Simulation summary

| Compound | Symmetry | System | Method | Remark | Result |
|---|---|---|---|---|---|
| Ti2Ir2Co2ZnGa | P-4m2 | Mg(Ti) (site 2 of 2), sublattice concentration 1/8 | PBEsol | - | density of states within about 0.4 eV of the Fermi level 0.484 states/eV per atom; spin polarisation near the Fermi level 18.33 %; net spin moment of the cell 1.844 μB; largest spin moment on one atom 0.279 μB |
| YFe6Ga6 | Immm | neutral V(Fe) (site 2 of 2), 26-atom supercell | SOGGA | - | density of states within about 0.4 eV of the Fermi level 0.651 states/eV per atom; spin polarisation near the Fermi level -21.33 %; net spin moment of the cell 18.85 μB; largest spin moment on one atom 1.907 μB |
| Y2BiTe | R-3m | I(Te), sublattice concentration 1/7 | LDA | - | density of states within about 0.4 eV of the Fermi level 0.471 states/eV per atom |
| Y8CP3Se3 | R-3m | - | LDA | - | density of states within about 0.4 eV of the Fermi level 0.490 states/eV per atom |
| IrRhZnAl | F-43m | - | r2SCAN | - | density of states within about 0.4 eV of the Fermi level 0.269 states/eV per atom |
| Mg3AuN | Pm-3m | O substituting for N, 1 in 8 | HSE06 | - | density of states within about 0.4 eV of the Fermi level 0.265 states/eV per atom |
| Co4NiSi10 | I4/mmm | Ir(Co) (site 2 of 2), dopant: Ir, 12.5% | PBEsol | - | density of states within about 0.4 eV of the Fermi level 0.277 states/eV per atom |
| Nb2O2F3 | C2/c | N substituting for O, 1 in 8 | SOGGA | - | density of states within about 0.4 eV of the Fermi level 0.352 states/eV per atom |
| HfZrAg | P4/nmm | neutral V(Hf), 24-atom supercell | WC | - | density of states within about 0.4 eV of the Fermi level 0.912 states/eV per atom |
| A15 trimolybdenum silicide | - | Zn(Mo), sublattice concentration 1/24 | HSE06 | - | density of states within about 0.4 eV of the Fermi level 0.387 states/eV per atom |
| PdCuZn2 | P4/mmm | - | HSE06 | - | density of states within about 0.4 eV of the Fermi level 0.271 states/eV per atom |
| TaW2 | I4/mmm | Mo(W), sublattice concentration 1/18 | r2SCAN+SOC | - | density of states within about 0.4 eV of the Fermi level 0.432 states/eV per atom |
| Pt3In7 | Im-3m | vanadium-on-In substitution (4-fold site), sublattice concentration 1/28 | HSE06 | - | density of states within about 0.4 eV of the Fermi level 0.240 states/eV per atom; spin polarisation near the Fermi level 4.99 %; largest spin moment on one atom 2.744 μB |
| Ta3Fe | Pm-3n | - | HSE06 | - | density of states within about 0.4 eV of the Fermi level 0.499 states/eV per atom |
| Hf4InTe8 | R-3m | neutral In(i), 26-atom supercell | optB86b-vdW | - | density of states within about 0.4 eV of the Fermi level 0.421 states/eV per atom |
| Fe6Al2B | P-62m | neutral V(Fe) (13-fold site), 27-atom supercell | PBEsol | - | density of states within about 0.4 eV of the Fermi level 0.747 states/eV per atom; spin polarisation near the Fermi level -28.32 %; net spin moment of the cell 33.35 μB; largest spin moment on one atom 2.284 μB |
| TiMnAl2 | P4/mmm | - | PBEsol | - | density of states within about 0.4 eV of the Fermi level 0.747 states/eV per atom; spin polarisation near the Fermi level -20.03 %; largest spin moment on one atom 2.291 μB |
| SrRhAl4Si2 | P4/mmm | Ag(Rh), dopant: Ag, 25% | r2SCAN+SOC | - | density of states within about 0.4 eV of the Fermi level 0.228 states/eV per atom |
| Zr2Si (dizirconium silicide) | I4/mcm | Sn(Si), sublattice concentration 1/8 | HSEsol | - | density of states within about 0.4 eV of the Fermi level 0.390 states/eV per atom |
| MnRh4NiGa2 | P4/mmm | neutral V(Ga) (site 1 of 2), 32-atom supercell | BEEF-vdW | - | density of states within about 0.4 eV of the Fermi level 0.855 states/eV per atom; spin polarisation near the Fermi level 5.19 %; net spin moment of the cell 24.18 μB; largest spin moment on one atom 3.497 μB |
| AgGa2Al5 | C2/m | neutral Ag(Al) (site 4 of 4), 32-atom supercell | LDA | - | density of states within about 0.4 eV of the Fermi level 0.357 states/eV per atom |
| Ti2V3Fe | R-3m | neutral Fe(V), 24-atom supercell | PBEsol | - | density of states within about 0.4 eV of the Fermi level 0.872 states/eV per atom |
| Pd2F5 | P-1 | neutral F vacancy (site 5 of 5), 28-atom cell | HISS | doubtful: the result may owe much to the strain of another method's geometry | density of states within about 0.4 eV of the Fermi level 0.213 states/eV per atom |
| NbVSi | Pnma | - | r2SCAN | - | density of states within about 0.4 eV of the Fermi level 0.424 states/eV per atom |
| Ta3Nb2C2N3 | P3m1 | neutral C-on-N antisite (next to 6 Nb), 40-atom cell | r2SCAN+SOC | - | density of states within about 0.4 eV of the Fermi level 0.460 states/eV per atom |
| TaW4Mo | P21/m | Ti(Ta), sublattice concentration 1/4 | r2SCAN+SOC | - | density of states within about 0.4 eV of the Fermi level 0.395 states/eV per atom |
| Mn3Pt12Sn | P4/mmm | neutral V(Pt) (site 3 of 5), 32-atom supercell | r2SCAN | - | density of states within about 0.4 eV of the Fermi level 0.656 states/eV per atom; spin polarisation near the Fermi level 16.91 %; net spin moment of the cell 27.19 μB; largest spin moment on one atom 4.057 μB |
| UPd5Al2 | Fmmm | neutral N(i), 32-atom supercell | r2SCAN | - | density of states within about 0.4 eV of the Fermi level 0.550 states/eV per atom; spin polarisation near the Fermi level 43.97 %; net spin moment of the cell 9.514 μB; largest spin moment on one atom 2.220 μB |
| Sr2Pd5Au5 | Pmmm | Ca(Sr) (next to 6 Au and 12 Pd), sublattice concentration 1/4 | WC | - | density of states within about 0.4 eV of the Fermi level 0.470 states/eV per atom |
| Nb2WCN2 | P-6m2 | neutral V(C), 24-atom supercell | HSE06 | - | density of states within about 0.4 eV of the Fermi level 0.269 states/eV per atom |
| TaSn3SSe7 | Pm | - | rVV10 | - | density of states within about 0.4 eV of the Fermi level 0.255 states/eV per atom; shear modulus (Hill average) 14.48 GPa; Young's modulus (Hill average) 37.84 GPa; Poisson's ratio (Hill average) 0.307 |
| Bi2Sn3As6 | Cm | Al(Sn) (site 3 of 3), sublattice concentration 1/9 | HSE06 | doubtful | density of states within about 0.4 eV of the Fermi level 0.226 states/eV per atom |